First-principles data

ZrMoH in Amm2; r2SCAN meta-GGA; DOS within ~0.2 eV of EF 0.576 states/eV per atom; average electron speed at the Fermi level 5.286 10⁵ m/s
LaSc in No. 123; optB88-vdW; DOS within ~0.2 eV of EF 1.155 states/eV per atom; average electron speed at the Fermi level 3.784 10⁵ m/s
HfZrTi2Si4 in No. 6; r2SCAN meta-GGA; DOS within ~0.2 eV of EF 0.249 states/eV per atom
HfZrSn2Se8, sheet, -1.5% biaxial strain in its plane; rSCAN (remark: doubtful); DOS within ~0.2 eV of EF 0.144 states/eV per atom
RuCoNi in P3m1; r2SCAN meta-GGA; DOS within ~0.2 eV of EF 1.141 states/eV per atom; average electron speed at the Fermi level 3.234 10⁵ m/s; spin polarization near EF -17.81 %; largest atomic spin magnetic moment 1.964 μB
MoNbS2Se2 in No. 187; PBE+D3(BJ); DOS within ~0.2 eV of EF 0.471 states/eV per atom
Cr3Si-type Ta3Si; DFT (PBEsol); DOS within ~0.2 eV of EF 1.069 states/eV per atom
CuMg in No. 221; AM05; DOS within ~0.2 eV of EF 0.291 states/eV per atom; average electron speed at the Fermi level 11.54 10⁵ m/s
VZrS2Se2 in No. 156; DFT (PBE); DOS within ~0.2 eV of EF 0.358 states/eV per atom; spin polarization near EF 64.42 %; largest atomic spin magnetic moment 1.469 μB
Zn4SbAs in P4mm; optB88-vdW; DOS within ~0.2 eV of EF 0.331 states/eV per atom
AgBSi in P63/mmc, at 2.5 GPa; DFT (PBE); DOS within ~0.2 eV of EF 0.155 states/eV per atom
Pd2LiAg3H4 in Amm2; r2SCAN meta-GGA; DOS within ~0.2 eV of EF 0.121 states/eV per atom
Mn2CoO3 in No. 71, -1.6% biaxial strain in the (001) plane; DFT-LDA; DOS within ~0.2 eV of EF 0.598 states/eV per atom; spin polarization near EF 3.07 %; largest atomic spin magnetic moment 4.328 μB
TiNiSi4 in No. 166, -0.5% uniaxial strain along [11-20]; DFT-LDA; DOS within ~0.2 eV of EF 0.335 states/eV per atom; energy difference ΔE with respect to the unstrained lattice 0.168 meV atom⁻¹; axial stress under uniaxial loading (tensile positive) -0.798 GPa
LiNiO2 in C2/m, +4.5% biaxial strain in the (100) plane; DFT (PBE); DOS within ~0.2 eV of EF 0.577 states/eV per atom; average electron speed at the Fermi level 1.644 10⁵ m/s; spin polarization near EF 99.99 %; largest atomic spin magnetic moment 0.767 μB
PbCaNbSnO6 in No. 216; DFT (PBEsol); DOS within ~0.2 eV of EF 0.495 states/eV per atom
Nb in Im-3m, at 16 GPa; LAK; DOS within ~0.2 eV of EF 1.391 states/eV per atom; average electron speed at the Fermi level 6.038 10⁵ m/s
TaW2N3 in No. 155; DFT (PBEsol); DOS within ~0.2 eV of EF 0.440 states/eV per atom
LiNiOS in No. 160, at 16 GPa; DFT (PBEsol); DOS within ~0.2 eV of EF 0.479 states/eV per atom; average electron speed at the Fermi level 3.115 10⁵ m/s
CrMnSi2 in No. 31, on the lattice of TiMnSi2; DFT-LDA (remark: doubtful); DOS within ~0.2 eV of EF 0.823 states/eV per atom; spin polarization near EF -1.03 %
ordered CdS0.75Se0.25 in No. 12, -1.5% biaxial strain in the (001) plane; PBE+D3; DOS within ~0.2 eV of EF 0.063 states/eV per atom
TaTiW5Mo in No. 160; DFT-LDA; DOS within ~0.2 eV of EF 0.531 states/eV per atom
TaReS4 in P-6m2, at 2 GPa; r2SCAN meta-GGA; DOS within ~0.2 eV of EF 0.710 states/eV per atom
VPbAs2Cl2 in No. 10, at 0.5 GPa; rVV10; DOS within ~0.2 eV of EF 0.580 states/eV per atom; spin polarization near EF 42.65 %; largest atomic spin magnetic moment 0.887 μB